First-principles data

At the DFT-r2SCAN level, Ga6AlP2As5 (R3m) (+1% uniaxial strain along [0001]) shows an atomic volume of 22 Å³ per atom.
According to PET-OMat-S+D3(BJ) (machine-learned potential), ordered In0.5Ga0.5Se0.5Te0.5 (P-6m2) has an enthalpy of formation of -0.4 eV/atom.
According to SevenNet-l3i5 (machine-learned potential), Sc2GeSiO7 (Cm) has a compression modulus of 147 GPa.
According to PBE0, C-type lanthanum sesquioxide has a calculated band gap E_g of 5.6 eV. In the lab, La2O3 (C-form, Ia-3) shows an optical gap of 5.6 eV (film, onset of strong absorption, UV absorption edge).
At the DFT-PBE level, Li6In5Sn (P3m1) shows an atomic volume of 21 Å³ per atom.
At the MACE-MPA-0+D3(BJ) (machine-learned potential) level, ordered Mg0.25Cd0.25Zn0.5O (P3m1) (at 16 GPa) shows an atomic volume of 12 Å³ per atom.
According to MACE-MPA-0 (machine-learned potential), AgIn3 (I4/mmm) (+1% biaxial strain in the (001) plane) has an atomic volume of 24 Å³ per atom.
According to DFT (LDA), ordered Hf0.5Zr0.5VSi2 (Pm) has an enthalpy of formation of -0.7 eV/atom.
According to DFT (LDA), AgPd2Sn (F-43m) has a mean density of states in a window of roughly ±0.2 eV centred on E_F of 0.374 states/eV per atom and an avg. Fermi velocity v_F of 9.649 10⁵ m/s.
According to DFT-PBE, Zn3Ge3P4F4 (Imm2) (at 3 GPa) has a relative volume change of -10.11 %.
At the DFT-PBE level, EuGa4 (I4/mmm) (+1.5% biaxial strain in the (001) plane) shows a calculated band gap E_g of 0.0 eV.
At the DFT-PBEsol level, ordered LiFeP0.5As0.5 (P4mm) (+3% biaxial strain in the (110) plane, other dimensions held) shows a mean density of states in a window of roughly ±0.2 eV centred on E_F of 0.564 states/eV per atom, a strain energy of 12.88 meV atom⁻¹ and a mean in-plane stress (negative in compression) of 4.728 GPa.